compound; system; functional; remark; segregation energy from a substitutional site in bulk MoSi2 (negative if bound) (most stable site) [eV]
Mo-site Al at the commensurate MoSi₂(110)/TaN(0001) heterointerface, with tetragonal MoSi₂ and N-terminated TaN of WC type; one solute atom per 0.71 nm², with TaN strained 2.8% and 2.5% to fit a 4:9 surface-cell match at 0.1° rotation; RPBE; "not checked against measurements; an idealized interface, with no sites tried inside the TaN; a lower, rearranged form isn't counted"; -3.70
Ti_Si at the (211) twin boundary in C11b MoSi₂; 0.85 nm² per solute atom; DFT-PBEsol; not checked against measurements; -2.13